DFT results

We ran PW91 on Li2SbNbO6 in R-3, no. 148 (+2% [11-20] uniaxial strain) (remark: doubtful: it includes the strain energy of another functional's geometry) and found that its strain energy is -0.066 meV/atom.